{"compound": "Cs₅AuAs₂", "space_group": "#166", "method": "r²SCAN", "a [Å]": 6.249, "length of lattice vector c [Å]": 28.55}
{"compound": "Nb₅Al₃", "system": "(101) slab, ~11 Å thick, outermost Nb replaced by Hf", "method": "GGA-PBEsol", "density of electronic states g(E) within roughly 0.2 eV on either side of the Fermi level [states/eV per atom]": 0.918}
{"compound": "Sn₃S₄Se₂", "system": "two-dimensional (2D) nanosheet", "method": "r²SCAN", "computed widest band gap in the vicinity of the Fermi level [eV]": 1.337, "computed energy separation between the highest filled and lowest empty states [eV]": 1.337}
{"compound": "Ba₂SrMgO", "space_group": "#123", "system": "neutral missing oxygen atom (v_O), 30-site supercell", "method": "r²SCAN", "average outward relaxation of the first-neighbor shell around the defect [Å]": 0.197, "greatest distance moved by any host atom [Å]": 0.400}